Calculated properties

AgBiI4 (space group Imma) by r²SCAN, over all directions → electron effective mass 0.41 electron masses
Bi3WO7 (space group C2) by r²SCAN+rVV10 → electron effective mass 1.37 electron masses
double perovskite Pb$_2$MgTeO$_6$ (space group Fm-3m) by HSE06 with spin-orbit coupling where it matters, over all directions → electron effective mass 0.36 electron masses
Zn$_2$Sn$_3$O$_8$ (space group P6$_3$mc) by HSE06 with spin-orbit coupling where it matters, over all directions → electron effective mass 0.27 electron masses
BaSc2S4 (space group Pnma) by r²SCAN, without spin-orbit coupling, over all directions → electron effective mass 0.62 electron masses
SnB4O7 (space group Pmn21) by HSE06 with spin-orbit coupling where it matters, over all directions → electron effective mass 0.65 electron masses
Ag2InGaO4 (space group P-3m1) by r²SCAN, without spin-orbit coupling, over all directions → electron effective mass 0.33 electron masses
IrP$_3$O$_9$ (space group P-1) by HSE06 with spin-orbit coupling where it matters, over all directions → electron effective mass 2.66 electron masses